DFT-HSE06 run on CoNi3(11-20) [P-6m2], 6.1 Å film (remark: doubtful: the cells may be in different spin or electronic states, so their differences needn't come from the stated change) finished: magnetic moment per atom = 1.14 Bohr magnetons per atom
DFT-PBEsol run on Ti4AuGa3 [P4/mmm], In substituting for Ga (site 2 of 2), 1 in 12 finished: substitution energy = 0.90 eV
PET-OMat-S (machine-learned potential) run on Co4Ni2Al9 [R3] finished: incompressibility = 134 GPa
DFT-PBEsol run on MgPb2Sn2Te5 [Cm] (remark: doubtful: the gap is so narrow that the bands may be inverted) finished: conduction-band effective mass = 0.14 m0